| formula | space group | case | functional | remark | substitution energy [eV] |
|---|---|---|---|---|---|
| Sc6IrTe2 | P31m, no. 157 | selenium incorporated on the tellurium sublattice (Se_Te), 1 in 12 | HSE06 hybrid DFT | - | -1.0 |
| BaPt4Si4 | I4/m, no. 87 | lanthanum incorporated on the barium sublattice (La_Ba), 1 in 4 | OFR2 | doubtful: it includes the strain energy of another functional's geometry | 0.0 |
| In3GaSe4 | P3m1 | Pb substituting for Ga, 1 in 4 | DFT-LDA | doubtful: it includes the strain energy of another functional's geometry | 1.1 |
| ZrTaC2 | R-3m, no. 166 | vanadium incorporated on the zirconium sublattice, 1 in 8 | DFT (PBEsol) | - | 1.7 |
| Zn2Sn2AsSb3 | C2, no. 5 | tellurium incorporated on the antimony sublattice (Te_Sb) (site 1 of 2), 1 in 12 | SOGGA | doubtful: it includes the strain energy of another functional's geometry | 0.0 |
| NbCrN | P4/nmm, no. 129 | copper incorporated on the chromium sublattice (Cu_Cr), 1 in 8 | HSE06 hybrid DFT | - | 1.0 |
| CrHfCN | Cm | Mn substituting for Cr, 1 in 8 | MACE-MPA-0 (machine-learned potential) | - | 0.3 |
| tungstenite (WS2) | P63/mmc, no. 194 | carbon incorporated on the sulfur sublattice (C_S), 1 in 16 | OFR2 | doubtful: it includes the strain energy of another functional's geometry | 3.6 |
| Pd9Al2Bi | P4/mmm, no. 123 | cadmium incorporated on the bismuth sublattice (Cd_Bi), 1 in 4 | DFT (PBEsol) | - | 0.0 |
| Bi3InS6 | Cm | P substituting for S (site 3 of 6), 1 in 18 | r²SCAN+D3(BJ) | - | 2.1 |
| Li2MgCl4 | Cmmm, no. 65 | calcium incorporated on the magnesium sublattice (Ca_Mg), 1 in 4 | r2SCAN meta-GGA | - | -1.3 |
| TiPt2S5Se | P3m1, no. 156 | arsenic incorporated on the selenium sublattice (As_Se), 1 in 4 | HSE06+D3(BJ) | doubtful: it includes the strain energy of another functional's geometry | 1.7 |